Simulation summary

Formula; Case; Functional; Remark; Result
the reaction Ru(acac)2(CO)* → Ru(acac)(CO)* + acac* on Ru(0001); acac: acetylacetonate; harmonic transition-state theory on RPBE//rev-vdW-DF2; -; "log10 of the forward rate constant in s⁻¹ (200 °C) 10.6; log10 of the forward rate constant in s⁻¹ (300 °C) 11.0; log10 of the forward rate constant in s⁻¹ (400 °C) 11.3; log10 of the backward rate constant in s⁻¹ (300 °C, per site at unit coverages) 2.1"
step in which adsorbed CH2CCHC(CH2)O and adsorbed O react to give adsorbed CH2C(O)CHCCH and adsorbed OH on Mo(110); -; harmonic transition-state theory on optB88-vdW//rev-vdW-DF2; "the same calculation in rev-vdW-DF2 missed its lab check on barriers; a lower minimum lies just before the saddle"; "log10 of the forward rate constant in s⁻¹ (200 °C, per site at unit coverages) 0.5; log10 of the forward rate constant in s⁻¹ (300 °C, per site at unit coverages) 2.7; log10 of the forward rate constant in s⁻¹ (400 °C, per site at unit coverages) 4.3"
Si2H6(ads) → 2 SiH3(ads) on Rh(111) with 6.0 preadsorbed Cl atoms per nm²; supercell area of 1.01 nm²; harmonic transition-state theory on rev-vdW-DF2; "this method missed its lab check on clean surfaces' barriers; it may split as it lands; the path may rise further; only an estimate, as no saddle converged; further bonds break past the saddle"; "log10 of the forward rate constant in s⁻¹ (200 °C) 11.9; log10 of the forward rate constant in s⁻¹ (300 °C) 11.9; log10 of the forward rate constant in s⁻¹ (400 °C) 11.9"
CH3 loss from Si(CH3)3(OC(CF3)(CHC(CF3)(O)))* to give Si(CH3)2(OC(CF3)(CHC(CF3)(O)))* and CH3* on Ir(111); -; harmonic transition-state theory on RPBE//rev-vdW-DF2; the reactant is unbound in this method, so this means little; "log10 of the forward rate constant in s⁻¹ (200 °C) -2.5; log10 of the forward rate constant in s⁻¹ (300 °C) 0.0; log10 of the forward rate constant in s⁻¹ (400 °C) 1.8"
reaction Cu(acac)2* → Cu(acac)* + acac* on Al-terminated θ-CuAl2(001) precovered with 5.5 CH3 per nm²; 1.83 nm² cell, acac: acetylacetonate; harmonic transition-state theory on rev-vdW-DF2; "this method missed its lab check on clean surfaces' barriers; a bond is so stretched that an adsorbate may be little more than its pieces; the layer rearranges into a higher form than its reference, and a lower one may exist; the saddle has no imaginary mode on a rigid slab; the surface itself rearranges; may be too fast, as any rise to the separated fragments isn't counted"; "log10 of the forward rate constant in s⁻¹ (200 °C) 7.3; log10 of the forward rate constant in s⁻¹ (300 °C) 8.3; log10 of the forward rate constant in s⁻¹ (400 °C) 9.0"
CHCHCHCHC(ads) → CHCHCHC(ads) + CH(ads) on TiSi(210) (Si termination, cell axes b < c < a); -; harmonic transition-state theory on optB88-vdW//rev-vdW-DF2; "the same calculation in rev-vdW-DF2 missed its lab check on barriers; the barrier may be too low, as DFT didn't follow the whole path"; "log10 of the forward rate constant in s⁻¹ (200 °C) 0.8; log10 of the forward rate constant in s⁻¹ (300 °C) 2.9; log10 of the forward rate constant in s⁻¹ (400 °C) 4.5; log10 of the backward rate constant in s⁻¹ (300 °C, per site at unit coverages) 2.2"
*MoCl5 → *MoCl4 + *Cl on Mo3Si(110) (Si-terminated); -; harmonic transition-state theory on r2SCAN+rVV10//rev-vdW-DF2; "the same calculation in rev-vdW-DF2 missed its lab check on barriers; the saddle has no imaginary mode on a rigid slab; it probably has a faster way to split"; "log10 of the forward rate constant in s⁻¹ (200 °C) 9.1; log10 of the forward rate constant in s⁻¹ (300 °C) 9.7; log10 of the forward rate constant in s⁻¹ (400 °C) 10.2; log10 of the backward rate constant in s⁻¹ (300 °C, per site at unit coverages) 7.5; log10 of the reaction probability per collision from the gas (300 °C) 0.0"
the reaction Ta(CH3C(CH2)(CH3)N)(N(CH3)2)3* → Ta(N(CH3)2)3* + CH3C(CH2)(CH3)N* on Al-terminated Al3Ta(110); -; harmonic transition-state theory on r2SCAN+rVV10//rev-vdW-DF2; the same calculation in rev-vdW-DF2 missed its lab check on barriers; "log10 of the forward rate constant in s⁻¹ (200 °C) -11.4; log10 of the forward rate constant in s⁻¹ (300 °C) -7.0; log10 of the forward rate constant in s⁻¹ (400 °C) -4.0; log10 of the backward rate constant in s⁻¹ (300 °C, per site at unit coverages) -2.4"
reaction Al(CH3)* → Al* + CH3* on Al/Sc-terminated Al3Sc(111) precovered with 13.8 Al per nm²; supercell area of 1.16 nm²; harmonic transition-state theory on r2SCAN+rVV10//rev-vdW-DF2; the same calculation in rev-vdW-DF2 missed its lab check on clean surfaces' barriers; "log10 of the forward rate constant in s⁻¹ (200 °C) 1.7; log10 of the forward rate constant in s⁻¹ (300 °C) 3.5; log10 of the forward rate constant in s⁻¹ (400 °C) 4.8; log10 of the backward rate constant in s⁻¹ (300 °C, per site at unit coverages) 7.7"
Al(CH3)F2* → AlF2* + CH3* on Al/Ni-terminated NiAl(110); -; harmonic transition-state theory on r2SCAN+rVV10//rev-vdW-DF2; the same calculation in rev-vdW-DF2 missed its lab check on barriers; "log10 of the forward rate constant in s⁻¹ (200 °C) 3.1; log10 of the forward rate constant in s⁻¹ (300 °C) 4.8; log10 of the forward rate constant in s⁻¹ (400 °C) 6.0; log10 of the backward rate constant in s⁻¹ (300 °C, per site at unit coverages) 9.5; log10 of the reaction probability per collision from the gas (300 °C) 0.0"
the reaction SiBr2Cl* → SiBrCl* + Br* on Si-terminated hexagonal MoSi2(10-11); -; harmonic transition-state theory on RPBE//rev-vdW-DF2; the surface itself rearranges; "log10 of the forward rate constant in s⁻¹ (200 °C) 11.7; log10 of the forward rate constant in s⁻¹ (300 °C) 11.9; log10 of the forward rate constant in s⁻¹ (400 °C) 12.1; log10 of the backward rate constant in s⁻¹ (300 °C, per site at unit coverages) 4.2"
H-transfer step from adsorbed CCCHCCHO to the Cu(111) surface, CCCHCCHO* → CCCHCCO* + H*; -; harmonic transition-state theory on r2SCAN+rVV10//rev-vdW-DF2; the same calculation in rev-vdW-DF2 missed its lab check on barriers; "log10 of the forward rate constant in s⁻¹ (200 °C) 5.6; log10 of the forward rate constant in s⁻¹ (300 °C) 7.1; log10 of the forward rate constant in s⁻¹ (400 °C) 8.1; log10 of the backward rate constant in s⁻¹ (300 °C, per site at unit coverages) 10.0"
reaction Ta((CH3)3CN)(N(CH3)2)3* → Ta((CH3)3CN)(CH3NCH2)(N(CH3)2)2* + H* on N-terminated ε-TaN(10-11); -; harmonic transition-state theory on r2SCAN+rVV10//rev-vdW-DF2; the same calculation in rev-vdW-DF2 missed its lab check on barriers; "log10 of the forward rate constant in s⁻¹ (200 °C) 11.9; log10 of the forward rate constant in s⁻¹ (300 °C) 12.1; log10 of the forward rate constant in s⁻¹ (400 °C) 12.3; log10 of the backward rate constant in s⁻¹ (300 °C, per site at unit coverages) 1.4; log10 of the reaction probability per collision from the gas (300 °C) 0.0"
reaction H2* → 2 H* on Al-terminated RuAl(100) precovered with 7.4 Al per nm²; supercell area of 1.07 nm²; harmonic transition-state theory on RPBE//rev-vdW-DF2; a stray imaginary mode, so a lower structure may lie near; "log10 of the forward rate constant in s⁻¹ (200 °C) 2.3; log10 of the forward rate constant in s⁻¹ (300 °C) 3.6; log10 of the forward rate constant in s⁻¹ (400 °C) 4.5"
H-transfer step from adsorbed C2H4 to the Ni(111) surface, C2H4* → CH2CH* + H*; -; harmonic transition-state theory on RPBE//rev-vdW-DF2; -; "log10 of the forward rate constant in s⁻¹ (200 °C) 6.9; log10 of the forward rate constant in s⁻¹ (300 °C) 7.9; log10 of the forward rate constant in s⁻¹ (400 °C) 8.7; log10 of the backward rate constant in s⁻¹ (300 °C, per site at unit coverages) 8.4; log10 of the reaction probability per collision from the gas (300 °C) -6.6"
reaction Ti(N(CH3)2)2(Cp)* → Ti(N(CH3)2)2* + (Cp)* on Si-terminated C49-TiSi2(021) (axes a < c < b); -; harmonic transition-state theory on rev-vdW-DF2; "this method missed its lab check on barriers; only an estimate, as no saddle converged"; "log10 of the forward rate constant in s⁻¹ (200 °C) -0.4; log10 of the forward rate constant in s⁻¹ (300 °C) 2.0; log10 of the forward rate constant in s⁻¹ (400 °C) 3.7; log10 of the backward rate constant in s⁻¹ (300 °C, per site at unit coverages) 2.2"
reaction step RhCl3* + Al(N(CH3)2)2* → RhCl2* + Al(N(CH3)2)2Cl* on RhAl(110) with both Al and Rh in the terminating layer; -; harmonic transition-state theory on r2SCAN+rVV10//rev-vdW-DF2; "the same calculation in rev-vdW-DF2 missed its lab check on barriers; the path may rise further; only an estimate, as no saddle converged"; "log10 of the forward rate constant in s⁻¹ (200 °C, per site at unit coverages) 9.5; log10 of the forward rate constant in s⁻¹ (300 °C, per site at unit coverages) 10.2; log10 of the forward rate constant in s⁻¹ (400 °C, per site at unit coverages) 10.6; log10 of the backward rate constant in s⁻¹ (300 °C, per site at unit coverages) 2.1"
CHCHCHCHCH* → CHCHCHCCH* + H* on Co/Si-terminated CoSi(100); -; harmonic transition-state theory on rev-vdW-DF2; this method missed its lab check on barriers; "log10 of the forward rate constant in s⁻¹ (200 °C) 5.4; log10 of the forward rate constant in s⁻¹ (300 °C) 6.8; log10 of the forward rate constant in s⁻¹ (400 °C) 7.7; log10 of the backward rate constant in s⁻¹ (300 °C, per site at unit coverages) 10.4"